Computed values

* [Cu(C2H8N2)2]+ in aqueous media, distorted tetrahedral, singlet, ligand bound by 4 amine N; ligand, in any protonation state: ethylenediamine: B3LYP-D4/C-PCM with no outer waters N-H bond distance (most positive H) 1.021 angstrom, vibrational ZPE 595.7 kJ mol⁻¹, number of atoms directly bonded to the copper atom 4
* aqueous C5H6N⁺, singlet; ligand, in any protonation state: pyridine: B3LYP-D4/C-PCM with no outer waters N-H bond distance (most positive H) 1.024 angstrom, vibrational ZPE 269.2 kJ mol⁻¹
* [Hg(NH3)6]2+ in water, singlet with an octahedral ligand arrangement: B3LYP-D4/C-PCM with no outer waters N-H bond distance (most positive H) 1.022 angstrom, vibrational ZPE 579.0 kJ mol⁻¹, harmonic Hg–ligand symmetric stretching frequency 305 cm-1, number of atoms directly bonded to the mercury atom 6
* [Mn(NH3)6]2+ in water, octahedrally coordinated, sextet spin state: B3LYP-D4/C-PCM with no outer waters N-H bond distance (most positive H) 1.023 angstrom, vibrational ZPE 585.3 kJ mol⁻¹, harmonic Mn–ligand symmetric stretching frequency 313 cm-1, number of atoms directly bonded to the manganese atom 6